Simulation summary

Calculations on polar orthorhombic HfO2 (space group 29) with cation-site Y at 6.25% and compensating O vacancies on 1.56% of the O sublattice ((111) film at 0% biaxial strain, one quasi-random Hf30Y2O63 cell) with PBEsol (remark: not checked against measurements) yield an a-axis lattice parameter of 5.236 Å, a lattice parameter b of 5.034 Å and a lattice parameter c of 5.077 Å.
Calculations on V(B)-O(N) in c-boron nitride (charge -2, atom: B with 1 O at 1.52 Å and 3 N at 1.55 to 1.57 Å, 1.5 Å from the defect) with r2SCAN ΔSCF (remark: such values missed their lab check, which had only other elements) yield a B 1s binding energy shift with respect to the pristine bulk of -0.30 eV, an initial-state component of the boron 1s XPS chemical shift, referenced to the defect-free host of -0.43 eV and a core-hole screening component of the boron 1s XPS chemical shift vs. the defect-free crystal of 0.13 eV.
Calculations on the reaction HfCp(OMe)3 → Hf(C5H5)(OMe)2* + OMe* (HfCp(OMe)3 = (cyclopentadienyl)trimethoxohafnium) on amorphous Ta2O5 with 4.7 OH/nm² (1.27 nm² cell, gas at 10 Pa) with transition-state theory on ωB97M-V//r2SCAN+rVV10 (remark: r2SCAN+rVV10 missed its lab check on sticking probabilities; crowded by its periodic images; includes a rearrangement of the surface; one patch of a glass that a learned potential made; the product can fall back, so it assumes a further step that takes 1 s; the saddle may be that of another motion; the slab has a lower form; with estimated vibrations) yield a log10 of net reaction events per site per second at 150 °C, disregarding competing reactions of 0.0, a log10 of net reaction events per site per second at 250 °C, disregarding competing reactions of 0.2, a log10 of net reaction events per site per second at 350 °C, disregarding competing reactions of -1.1 and a log10 of net reaction events per site per second at 450 °C, disregarding competing reactions of -3.7.
With PBEsol + Landauer transport, we obtain for Cu at the Σ3(110) twist GB in bcc Mo (substituting for Mo, 4.75 solute atoms per nm²) (remark: the same calculation in r2SCAN missed its lab check on pure metals' clean boundaries; may not be converged) an impurity-induced excess boundary resistance (resistance × area) of 0.104 fΩ m², a specific resistance of 0.846 fΩ m², a 1 − T̄ (T̄ = mean electron transmission probability) of 50.3 % and a Landauer conductance per unit area of 0.5950 ×10¹⁵ S/m².
Calculations on a pair of neutral Tc and Rh atoms in vacuum (lowest electronic state found, relative to the separate atoms) with scalar-relativistic PBE0 (remark: not checked against measurements) yield an interaction energy at a separation of 1.3 Å of 38.12 eV, an interaction energy at a separation of 1.4 Å of 21.17 eV, an interaction energy at a separation of 1.5 Å of 11.01 eV, an interaction energy at a separation of 1.6 Å of 5.094 eV, an interaction energy at a separation of 1.8 Å of 0.018 eV and an interaction energy at a separation of 2 Å of -2.069 eV.
With r2SCAN, we obtain for an O vacancy in a stack of amorphous Al2O3 sandwiched between W(110) electrodes, with an excess of 6.2 O per nm² (1.4 Å from the electrode's outer plane at interface 2, at a site bonded to 1 Al + 3 W, 8.8×10¹³ per cm²) (remark: one site in one model; only its sign was checked against measurements) a ΔSBH for electrons (positive = increase in effective work function) of -0.03 eV.
Calculations on Sc on Cu's site at the intrinsic stacking fault on (111) in Cu in Fm-3m with RPBE on r2SCAN geometries (remark: not checked against measurements) yield a ΔE_seg (site adjacent to the fault plane, nearest position, negative = segregation favored) of -0.039 eV.
Calculations on the etch step (*O)SiF3 + HF(g) → *OH + SiF4(g) (HF breaking the last Si-O back bond; once the site has reacted with 2 HF) on F/α-cristobalite SiO2(101) at a coverage of 4.9 nm⁻² (1.63 nm² cell) with HSE06-D3(BJ)//r2SCAN+rVV10 (remark: r2SCAN+rVV10 missed its lab check on barriers) yield a forward barrier from the adsorbed state of 1.28 eV, a ΔETS vs. isolated reactants of 0.97 eV, a transition-state energy relative to the adsorbed products of 1.37 eV and an overall activation energy (maximum energy rise from any state to any later state, desorption included) of 1.28 eV.